Computed values

dititanium nitride [P4_2/mnm, no. 136], Mo solute, chemical potentials bounded by the elemental phases or spontaneous vacancy formation, competing compounds not considered by RPBE on r2SCAN geometries (remark: the same calculation in r2SCAN missed its lab check) -> Ti-rich equilibrium activation enthalpy of diffusion via V_Ti, with its most stable site as the zero of energy 6.31 eV, equilibrium activation energy Q for diffusion via Ti vacancies in the N-rich limit, measured from its lowest-energy site 4.53 eV
pentatitanium trisilicide [P6_3/mcm, no. 193], Al solute, chemical potentials bounded by the elemental phases or spontaneous vacancy formation, competing compounds not considered by optB86b-vdW on r2SCAN geometries (remark: the same calculation in r2SCAN missed its lab check) -> Ti-rich equilibrium activation enthalpy of diffusion via V_Ti, with its most stable site as the zero of energy 7.02 eV, equilibrium activation energy Q for diffusion via Ti vacancies in the Si-rich limit, measured from its lowest-energy site 3.89 eV
titanium diboride [P6/mmm, no. 191], Ni solute, chemical potentials bounded by the elemental phases or spontaneous vacancy formation, competing compounds not considered by PBEsol on r2SCAN geometries (remark: the same calculation in r2SCAN missed its lab check; may not be converged with the cell's size; this route is in doubt) -> Ti-rich equilibrium activation enthalpy of diffusion via V_Ti, with its most stable site as the zero of energy 13.74 eV, equilibrium activation energy Q for diffusion via Ti vacancies in the B-rich limit, measured from its lowest-energy site 7.03 eV
titanium nitride [Fm-3m, no. 225], Co solute, chemical potentials bounded by the elemental phases or spontaneous vacancy formation, competing compounds not considered by PBEsol on r2SCAN geometries (remark: the same calculation in r2SCAN missed its lab check) -> Ti-rich equilibrium activation enthalpy of diffusion via V_Ti, with its most stable site as the zero of energy 5.93 eV, equilibrium activation energy Q for diffusion via N vacancies in the Ti-rich limit, measured from its lowest-energy site 2.51 eV, equilibrium activation energy Q for diffusion via Ti vacancies in the N-rich limit, measured from its lowest-energy site 3.07 eV, N-rich equilibrium activation enthalpy of diffusion via V_N, with its most stable site as the zero of energy 9.81 eV